First-principles data

Compound	Symmetry	Case	Functional	Result
TiZr2S5Se	Cm	-	PET-OMat-S+D3(BJ) (machine-learned potential)	average volume per atom 21.1 Å³/atom
calcite-type indium borate	R$\bar{3}$c, No. 167	-	TPSS	electron effective mass m* 0.43 mₑ
intermetallic FePt$_{5}$	P4/mmm, No. 123	spins up-up-down	AM05	electronic DOS in a window of about ±0.4 eV centered on the Fermi energy 1.311 states/eV per atom; spin polarization near the Fermi level 1.30 %; largest on-site spin moment 2.926 μ_B; energy difference E − E(ferromagnetic start) 91.78 meV per Fe atom
intermetallic CoPtPd$_{2}$	I$\bar{4}$m2, No. 119	-	PET-OMat-S (machine-learned potential)	average volume per atom 14.4 Å³/atom
ordered Cd$_{0.5}$Hg$_{0.5}$S$_{0.25}$Te$_{0.75}$	P3m1, No. 156	-	SevenNet-0 (machine-learned potential)	bulk modulus 34 GPa
intermetallic CrAu$_{5}$	Pm, No. 6	-	r2SCAN meta-GGA	electronic DOS in a window of about ±0.4 eV centered on the Fermi energy 0.327 states/eV per atom; largest on-site spin moment 3.859 μ_B
K2SF2Cl4	I4/mmm	-	DFT (PBEsol)	average volume per atom 22.7 Å³/atom
titanium palladium germanide TiPd$_{6}$Ge$_{6}$	P6/mmm, No. 191	-	r2SCAN meta-GGA	density ρ 8.876 g/cm^3; average nearest-neighbor distance ⟨d$_{NN}$⟩ 2.560 Å; a-axis lattice constant 5.533 Å; unit-cell parameter c 7.917 Å; mean distance d$_{avg}$ of the 10 nearest atoms from the Pd site 2.694 Å